First-principles data

DFT-r2SCAN gives Pd<sub>7</sub>PtGe<sub>4</sub>Si<sub>4</sub> (Pm, no. 6) (remark: doubtful: it includes the strain energy of another functional's geometry) an energy of formation of -0.48 eV/atom. DFT-r2SCAN gives GeSb<sub>2</sub>STe<sub>3</sub> (R3m, no. 160) a hole mass (harmonic mean over directions) of 0.094 m_e. PBE+D3(BJ) gives cubic AlF<sub>3</sub> a mean electron mass of 0.55 m_e. DFT-HSE06 gives a neutral S vacancy in a sheet of WS2 (36-atom cell) an ionization energy of 6.10 eV.